Computed values

near-interface Si dangling bond with one Si–Si and two Si–O back bonds in a stack of SiO$_2$ on Si$_{0.75}$Ge$_{0.25}$(110) coherently strained to Si, 1.4 Å into the amorphous SiO2 from interface 1, total charge 0, reaction: Si• + H2S → Si-SH + H
functional: HISS
remark: one path at one site in one model; the bonds that change differ from those named; the released atom ends up bonded, not free; an end point may not be fully relaxed; more than one step, with one saddle converged; not checked against measurements
E$_{TS}$ − E(DB⁰) − E(H$_2$S, gas): 1.01 eV